In2GaSbAs2 in P3m1; PET-MAD-S 1.6 (machine-learned potential); volume per atom: 28.6 Å³ per atom
FeMnNi₂ in P3m1, same cell size and shape as FePtNi₂; PW91; DOS within ~0.2 eV of EF: 0.899 states/eV per atom; Fermi velocity averaged over the Fermi surface: 2.793 10⁵ m/s; spin polarization near EF: -43.38 %; largest on-site spin moment: 3.254 μ_B
GaTe, sheet, +1% biaxial strain in its plane; PBEsol; electron affinity (EA): 3.62 eV
TaWSe4 in P-3m1, +1.6% uniaxial strain along [1-100]; PBE+D3(BJ); mean transverse strain ε_trans: -0.279 %